Computed values

When Mn replacing Si at the (110) twin boundary in NiSi with the MnP structure (Si-site substitution, d = 1.0 Å from the GB plane, GB area per solute 0.68 nm²) is calculated with r²SCAN (remark: not checked against measurements), the segregation energy relative to a substitutional site in bulk NiSi (negative = favorable segregation) is 0.03 eV.